Computed values

LiGa6Si (Imma); strained cells' levels (r2SCAN, without spin-orbit coupling); hole deformation potential Ξh: 1.1 eV
LaAsSe (Pnma), temperature: 600, bands: hse06, carriers: holes, doping: 19; strained cells' levels (r2SCAN, without spin-orbit coupling); hole deformation potential Ξh: 3.1 eV
IrZnIn2 (P4_2/mnm), temperature: 600, bands: hse06, carriers: holes, doping: 19; strained cells' levels (r2SCAN, without spin-orbit coupling); hole deformation potential Ξh: 1.8 eV
NaBaBi (P-62m); strained cells' levels (r2SCAN, without spin-orbit coupling); hole deformation potential Ξh: 2.2 eV
Ba2ZnN2 (I4/mmm), temperature: 600, bands: hse06, carriers: holes, doping: 19; strained cells' levels (r2SCAN, without spin-orbit coupling); hole deformation potential Ξh: 1.5 eV
Cu2HgTiTe4 (P-42m), temperature: 600, bands: hse06, carriers: holes, doping: 19; strained cells' levels (r2SCAN, without spin-orbit coupling); hole deformation potential Ξh: 1.7 eV
Ca4SbBr5 (P2/m); strained cells' levels (r2SCAN, without spin-orbit coupling); hole deformation potential Ξh: 3.0 eV
ordered CdSb0.5As0.5 (Pca2_1), temperature: 600, bands: hse06, carriers: holes, doping: 19; strained cells' levels (r2SCAN, without spin-orbit coupling); hole deformation potential Ξh: 1.7 eV
CuAu3Ga2Al2Te8 (P2); strained cells' levels (r2SCAN, without spin-orbit coupling); hole deformation potential Ξh: 1.8 eV
Cu2InBSe4 (I-4); strained cells' levels (r2SCAN, without spin-orbit coupling); hole deformation potential Ξh: 1.6 eV
SnS2 (Fd-3m); strained cells' levels (r2SCAN, without spin-orbit coupling); hole deformation potential Ξh: 0.8 eV
Ag3Au3Sn10P12 (R3m), temperature: 600, bands: hse06, carriers: holes, doping: 19; strained cells' levels (r2SCAN, without spin-orbit coupling); hole deformation potential Ξh: 3.1 eV